DFT results

| Compound | Symmetry | System | Theory | Result |
|---|---|---|---|---|
| rhombohedral GaB$_{3}$As$_{4}$ | R3m | P = 10 GPa | PBEsol | density of states within about 0.2 eV of the Fermi level 0.121 states/eV per atom |
| tetragonal Ba$_{2}$CuN$_{2}$ | I4/mmm | at the lattice parameters of Ca$_{2}$CuN$_{2}$ | HSE06 | density of states within about 0.2 eV of the Fermi level 0.265 states/eV per atom |
| tetragonal BaZnGa$_{2}$Al | I-4m2 | - | PBEsol | density of states within about 0.2 eV of the Fermi level 0.325 states/eV per atom; shear modulus (Hill average) 41.23 GPa; Young's modulus (Hill average) 99.86 GPa; elastic constant C11 106.8 GPa; elastic constant C12 22.74 GPa; elastic constant C13 41.60 GPa |
| hexagonal Ti$_{4}$C$_{2}$SbAs | P-6m2 | - | optB88-vdW | density of states within about 0.2 eV of the Fermi level 0.579 states/eV per atom |
| AuZn2Al6 | P-62m | on the lattice of NiZn2Al6 | LDA | density of states within about 0.2 eV of the Fermi level 0.253 states/eV per atom |
| HfW2C2 | R-3m | - | HSE06 | density of states within about 0.2 eV of the Fermi level 0.356 states/eV per atom |
| orthorhombic In$_{3}$Al$_{2}$NAs$_{4}$ | Imm2 | at the lattice parameters of In$_{3}$Al$_{2}$NP$_{4}$ | rMS-RPBEl | density of states within about 0.2 eV of the Fermi level 0.019 states/eV per atom |
| tetragonal BaSr$_{3}$Zn$_{2}$ | P4mm | uniaxial strain ∥ [001]: +2%, transverse dimensions constant | PBEsol+D3(BJ) | density of states within about 0.2 eV of the Fermi level 0.789 states/eV per atom; energy relative to the unstrained cell 1.603 meV/atom; uniaxial stress, positive in tension 0.757 GPa |
| AuAsTe4 | C2/m | at 1.5 GPa | r2SCAN | density of states within about 0.2 eV of the Fermi level 0.467 states/eV per atom |
| tetragonal PdCu$_{4}$ | I4/m | [001] axis strained uniaxially by +2.25% | LDA | density of states within about 0.2 eV of the Fermi level 0.314 states/eV per atom; energy relative to the unstrained cell 1.574 meV/atom; uniaxial stress, positive in tension 2.063 GPa |
| TaIr | Cmcm | - | rev-vdW-DF2 | density of states within about 0.2 eV of the Fermi level 0.591 states/eV per atom; mean Fermi velocity 4.081 10⁵ m/s; energy relative to the P4/mmm structure 13.82 meV/atom |
| monoclinic ZrGe$_{2}$S$_{2}$Se$_{4}$ | C2 | at the lattice parameters of ZrHf$_{2}$S$_{2}$Se$_{4}$ | rev-vdW-DF2 | density of states within about 0.2 eV of the Fermi level 0.325 states/eV per atom |